Simulation summary

A neutral Se vacancy in LiSr2AlAs2Se (space group P2/m) (Se-rich) was studied in r²SCAN, where its defect formation energy equals 5.07 eV.